Computed values

W$_{2}$S$_{3}$Se in P$\bar{3}$m1, no. 164 by MACE-MPA-0+D3(BJ) (machine-learned potential) => ΔE vs. P3m1 order -0.050 meV/atom